First-principles data

Within r2SCAN, orthorhombic Ba4Y2Fe2O11 (space group Pmc2_1) is found to have a crystallographic density D_x of 5.66 g/cc, an E_hull (compound itself excluded from the hull) of 3 meV atom⁻¹ and an E_coh per atom of 5.81 eV atom⁻¹.